crystal, symmetry, system, theory, remark, result, observed
In3AlN4, #8, -1.5% biaxial strain in the (010) plane, PW91, -, theoretical smallest direct gap 0.594 eV, -
rock salt MgS, -, -, GW (G₀W₀@PBE), -, theoretical smallest direct gap 4.985 eV, -
Ge2Si, #12, +1% biaxial strain in the (001) plane, Tersoff (force field), -, "energy relative to the unstrained cell 2.275 meV/atom; mean in-plane stress, positive in tension 1.655 GPa", -
W2NbZrN4, #25, -, LAK, -, density of states within about 0.2 eV of the Fermi level 0.225 states/eV per atom, -
B4Si, #166, -, r2SCAN+SOC, -, formation energy 0.28 eV/atom, "formation enthalpy = -86.56 kJ/mol, or -0.1794 eV/atom (298 K)"
WMoTe4, -, "two-dimensional (2D) nanosheet, -0.75% biaxial strain in its plane", Stillinger-Weber (force field), without LO-TO splitting, highest zone-center phonon 315 cm-1, -
VHfN2, #123, -, PBEsol, doubtful, spin polarisation near the Fermi level 37.23 %; largest spin moment on one atom 0.832 μB, -
ZnMgO2, #160, -2.25% biaxial strain in the (10-10) plane, AM05, -, lowest optical phonon at the zone centre (negative if imaginary) 104.8 cm⁻¹, -
Sn2C3Si3, #8, +0.75% uniaxial strain along [001], r2SCAN, -, lattice constant a 11.40 Å; lattice constant b 3.463 Å; lattice constant c 6.286 Å; density 4.824 g/cm³; mean distance to the nearest neighbour 1.914 Å; shortest distance from C to its first shell of neighbours 1.540 Å, -
Ta8CN7, #6, +3% uniaxial strain along [100], PBEsol, -, "density of states within about 0.4 eV of the Fermi level 0.307 states/eV per atom; energy relative to the unstrained cell 8.325 meV/atom; uniaxial stress, positive in tension 6.755 GPa", -
AlGaN2, #156, -, LDA, doubtful: it includes the strain energy of another functional's geometry, energy relative to the Pmn21 structure 2.95 meV/atom, -
CoNi3Al4, R3, -, MACE-MPA-0 (machine-learned potential), -, formation energy -0.59 eV/atom, -
Ga3Co2LiO8, #53, -, PBE+U, -, formation energy -1.95 eV/atom, -
SnSi3O8, #25, +2% uniaxial strain along [001], rigid-ion Morse (force field), -, "energy relative to the unstrained cell 2.121 meV/atom; uniaxial stress, positive in tension 2.792 GPa", -
Cu4In3GaO8, P-3m1, -0.75% biaxial strain in the (0001) plane, PBEsol, -, strain normal to the (0001) plane 0.447 %, -
zircon-type VTmO4, -, +1% uniaxial strain along [110], PET-OMat-S (machine-learned potential), -, "energy relative to the unstrained cell 0.330 meV/atom; uniaxial stress, positive in tension 0.784 GPa", -